Simulation summary

vdW-DF-cx gives a neutral selenium self-interstitial in PbSnSe2 (#166) (28 atoms per supercell, pure elements as reference) (remark: doubtful: it includes the strain energy of another functional's geometry) a formation energy of 2.66 eV.